Within r²SCAN, a sheet of MoO3 (+1% biaxial strain in its plane) is found to have a CBM depth below vacuum of 6.6 eV.